First-principles data

Cd₃HgZn₂Se₆ in P3m1 was studied in PBE (remark: doubtful: the gap is so narrow that the bands may be inverted), where its electron band mass equals 0.05 m₀.